At the r²SCAN level, NaIrS2 (space group P-3m1, #164) shows a Debye temperature from elastic constants of 332.6 K.
At the r²SCAN level, Ti2Cu3Ni (space group Cmmm, #65) shows a Debye temperature from elastic constants of 324.3 K.
At the GGA-PBEsol level, MgSc2Ru (space group P4/mmm) shows a Debye temperature from elastic constants of 357.0 K.
At the GGA-PBEsol level, SnPd2Cu (space group P4/mmm, #123) shows a Debye temperature from elastic constants of 301.4 K.
According to r²SCAN, SrSi4O9 (space group C2) has a Debye temperature from elastic constants of 707.7 K.
At the GGA-PBEsol level, RhPd3 (space group Pmmn, #59) shows a Debye temperature from elastic constants of 314.8 K.
At the PET-OMAD-S (machine-learned potential) level, B5PAs2Sb2 (space group Imm2, #44) shows a Debye temperature from elastic constants of 546.4 K.
According to r²SCAN, CaPtPd2 (space group P4/mmm, #123) has a Debye temperature from elastic constants of 266.8 K.
According to r²SCAN, VCd3 (space group Pm-3m, #221) (constrained to the NbCd3 lattice) has a Debye temperature from elastic constants of 221.6 K.
At the r²SCAN level, NpN (space group P63/mmc, #194) (remark: doubtful) shows a Debye temperature from elastic constants of 240.3 K.
At the MACE-MPA-0 (machine-learned potential) level, Sr2PbS3 (space group Immm) shows a Debye temperature from elastic constants of 268.2 K.
At the r²SCAN level, Sc4SnSe3 (space group Cmmm, #65) (constrained to the Sc4GeSe3 lattice) shows a Debye temperature from elastic constants of 381.6 K.
According to r²SCAN, In6CN2 (space group C2/m) has a Debye temperature from elastic constants of 288.2 K.
At the r²SCAN level, BeMg3S4 (space group I-42m, #121) (constrained to the BeCd3S4 lattice) shows a Debye temperature from elastic constants of 445.3 K.
At the r²SCAN level, GaAl3SbAs3 (space group P3m1, #156) shows a Debye temperature from elastic constants of 352.4 K.
At the LDA level, Sr2ZrO2Se2 (space group I4/mmm, #139) shows a Debye temperature from elastic constants of 384.3 K.